DFT results

intermetallic RuCo₂Cu in #119, neutral Ru_{Cu} center, 36-atom cell, from the pure elements; r²SCAN; formation energy E_f 0.6 eV